compound & space group & system & theory & electron work function [eV] & measured \\
\hline
tetragonal Al1 Ni4(121) surface & I4/m & - & r²SCAN & 4.93 & - \\
TiTaSi & Fddd & (011) surface & r²SCAN & 3.74 & - \\
orthorhombic As1 Hf2 Zr1(023) surface & Cmcm & - & r²SCAN & 4.02 & - \\
V5CAs3 & P63/mcm & (10-10) surface & r²SCAN & 4.74 & - \\
hexagonal Co1 Er2 Ga3(10-10) surface & P6_3/mmc & - & r²SCAN & 2.97 & - \\
orthorhombic Mn1 Si1 Zr1(112) surface & Pnma & - & r²SCAN & 4.13 & - \\
tetragonal Cr2B(312) surface & - & NM calculation & r²SCAN & 4.59 & Cr2B (phase not stated): work function 2.58 eV (298 K) \\
Sr2Cu3Sn5 & Ibam & (130) surface & r²SCAN & 3.63 & - \\